{"formula": "BN* → B* + N* on Mo(110)", "xc": "rev-vdW-DF2", "remark": "not checked against measurements", "reaction energy at infinite separation of the adsorbed species [eV]": 0.49}
{"formula": "the reaction CH3C(C)CHC(CH3)CH2O* + O* → CH3C(C)CHC(CH3)CHO* + OH* on Ru(0001)", "xc": "r2SCAN+rVV10//rev-vdW-DF2", "remark": "not checked against measurements", "reaction energy at infinite separation of the adsorbed species [eV]": 0.39}
{"formula": "reaction Ir(EtCp)(cod)* + H* → Ir(cod)* + EtCpH* on Al/Ir-terminated IrAl(110)", "case": "EtCpH: 1-ethylcyclopentadiene, cod: 1,5-cyclooctadiene", "xc": "rev-vdW-DF2", "remark": "this method puts whole depositions too far uphill", "reaction energy at infinite separation of the adsorbed species [eV]": -2.03}
{"formula": "reaction Ti(HN(CH3)2)(NH2)(Cp)* → Ti(NH2)(Cp)* + HN(CH3)2* on N/Ti-terminated TiN(100)", "xc": "r2SCAN+rVV10//rev-vdW-DF2", "remark": "this method puts whole depositions too far uphill", "reaction energy at infinite separation of the adsorbed species [eV]": -0.40}
{"formula": "Al(CH₃)Cl₂* → AlCl₂* + CH₃* on Cu(111)", "xc": "optB88-vdW//rev-vdW-DF2", "remark": "this method puts whole depositions too far uphill", "reaction energy at infinite separation of the adsorbed species [eV]": 0.60}
{"formula": "elementary step *SiCl₂OC(CH₃)(CHC(CH₃)(O)) → *acac + *SiCl₂ over IrSi(011) (Si-terminated, cell with b < a < c)", "case": "acac: acetylacetonate", "xc": "optB88-vdW//rev-vdW-DF2", "remark": "not checked against measurements", "reaction energy at infinite separation of the adsorbed species [eV]": -0.01}
{"formula": "pristine W(110)", "case": "reaction HfCl4 → HfCl3* + Cl* at a full inhibitor layer of methanethiol (bound by MeSH → CH3S* + ½ H2; 8.1 per nm²), 1.48 nm² cell", "xc": "r2SCAN+rVV10", "remark": "not checked against measurements; a product has no bond to the surface, and might desorb; other bonds change too; the inhibitors move aside, over an unknown barrier", "reaction energy before product desorption, relative to the separated reactants [eV]": -0.93}
{"formula": "surface reaction CHCHC(CHC)CHCH* + O* ⟶ CHCHC(CHC)CHC* + OH* on the Co(0001) slab", "xc": "RPBE//rev-vdW-DF2", "remark": "not checked against measurements", "reaction energy at infinite separation of the adsorbed species [eV]": 0.29}
{"formula": "mono-H-terminated Si(100)-(2×1) (one H bonded to each dimer atom)", "case": "etch step (*Si)SiCl3 + Cl(g) → *Si• + SiCl4(g) (Cl• breaking the last Si-Si back bond; once the site has reacted with 2 HCl), 1.18 nm² cell", "xc": "rev-vdW-DF2//r2SCAN+rVV10", "remark": "not checked against measurements; without the halogen atom's spin-orbit coupling", "reaction energy from the separated reactants to the separated products [eV]": -2.17}
{"formula": "clean InN(112̄0) surface", "case": "reaction Ga (adatom) + In (top layer) → Ga (top layer) + In (adatom) (an adatom's exchange into the top layer), 1.40 nm² cell", "xc": "r2SCAN+rVV10", "remark": "not checked against measurements", "Δ_rE [eV]": -1.12, "reaction energy to the product at the most stable site found [eV]": -1.21}
{"formula": "surface decomposition of SiClCH₃* to SiCH₃* + Cl* on the Si termination of TiSi₂(111) in the C54 phase", "xc": "rev-vdW-DF2", "remark": "not checked against measurements", "reaction energy at infinite separation of the adsorbed species [eV]": 0.11}
{"formula": "bare MgO(100)", "case": "etch step SF4(g) → F (on 1 Mg) + SF3 (on 2 Mg and 1 O) (SF4 breaking its S-F bond), 1.41 nm² cell", "xc": "HSE06-D3(BJ)//r2SCAN+rVV10", "remark": "not checked against measurements", "product energy relative to the separated reactants [eV]": -0.94}